DFT results

r2SCAN gives MgGa₂GeN₄ in I4̄2m (uniaxial strain ε = -1% along [001]) a lowest optical phonon at the zone centre (negative if imaginary) of 208.2 cm⁻¹. GAM gives In₅As₄Sb in R3m a lowest optical phonon at the zone centre (negative if imaginary) of 26.73 cm⁻¹.